Computed values

## amorphous Al2O3 surface model with OH at 7.2 nm⁻² and a bound Mo(C6H6) species produced from Mo(C6H6)2 with loss of C6H6, reaction Mo(C6H6)* + H2 → MoH(C6H6·H)*, 1.11 nm² periodic slab, gas held at 10 Pa
transition-state theory on r²SCAN+rVV10 results
remark: not checked against measurements; a lower path may exist; one patch of a glass that a learned potential made; the precursor's own reaction is doubtful; the product can fall back, so it assumes a further step that takes 1 s; the slab has a lower form; with estimated vibrations
log₁₀ of the net reaction rate per surface site (s⁻¹) at 150 °C, side reactions ignored: -13.0
log₁₀ of the net reaction rate per surface site (s⁻¹) at 250 °C, side reactions ignored: -12.6
log₁₀ of the net reaction rate per surface site (s⁻¹) at 350 °C, side reactions ignored: -12.4
log₁₀ of the net reaction rate per surface site (s⁻¹) at 450 °C, side reactions ignored: -12.3

## 4H-silicon carbide, Y substitutional on Si (Y(Si)), 4H, Si(k) site, q = 0, S = 1/2, approx. Cs symmetry
DD-PBE0 on HSE06 geometries results
spin population summed over all C atoms: 0.88 electrons
spin population summed over all Si atoms: 0.04 electrons
spin population summed over all Y atoms: 0.09 electrons

## cleavage of the Si–O bond by HF in water for the SiF3-OSiF3 cluster model of SiO2, 3 additional explicit water molecules, 1 M etchant, associative mechanism
LC-ωPBE-D3(BJ)/SMD//B3LYP-D4 results
remark: this method missed its lab check; the change with temperature is unreliable
log10 of the reaction rate per bond in 1/s from the Eyring equation at 80 °C with 1 M etchant: 7.1

## Pt3Ga (P4/mbm), r2SCAN structure
r²SCAN with spin–orbit coupling results
average Fermi velocity: 3.36 ×10⁵ m/s

## Rh(C2H4)Cl2(ads) → RhCl2(ads) + C2H4(ads) on mixed-terminated (Al/Rh) RhAl(110)
rev-vdW-DF2 results
remark: DFT didn't follow the whole path
stretched Rh-C bond length in the TS geometry (bond breaking): 2.30 Å
abs(ν_imag) at the TS, rigid slab: 139 cm^-1
net adsorbate charge at the transition state from Bader analysis: -1.45 e
ΔE_ZPE‡ for the forward reaction: -0.07 eV

## bare non-crystalline HfO2, surface Hf atom (bonded to 6 O; 2.1 Å below the surface's top heavy atom)
PBEsol ΔSCF on r²SCAN+rVV10 geometries results
remark: its lab check passed, but had no case like this; one small patch, and a learned potential made the glass; less sure for a transition metal in a compound
Hf 4f7/2 BE shift from the substrate signal: 0.35 eV

## glassy InGaZnO4, Ga atom (bonded to 4 O; 3.82 Å from the defect) at an O vacancy (charge +2; the missing O was bonded to 3 In and 1 Ga; nearest metals In at 2.2 Å, Ga at 2.4 Å, In at 2.4 Å, In at 2.6 Å and Ga at 3.4 Å)
LAK on r²SCAN geometries results
remark: such values missed their lab check; a learned potential made the glass
⁷¹Ga C_Q: -23.9 MHz

## amorphous indium gallium zinc oxide with an atomic ratio of In:Ga:Zn = 10:1:1, In atom (with a share of the trapped electrons; neighbours O at 2.13, 2.13 and 2.14 Å; nearest metal Zn at 2.92 Å; 2.63 Å from the defect) at an O vacancy holding one H (charge -1; as H on metal; the missing O was bonded to 4 In; nearest metals In at 2.2 Å, In at 2.4 Å, In at 2.5 Å, In at 2.6 Å and In at 2.6 Å)
r2SCAN results
remark: such values missed their lab check, which had only other elements; a learned potential made the glass; it may ionize in a larger cell; metals trap two of the electrons, and in HSE06 such forms are almost never as stable as charge +1
¹¹⁵In NMR quadrupolar coupling parameter C_Q: -157 MHz
EFG asymmetry parameter η: 0.42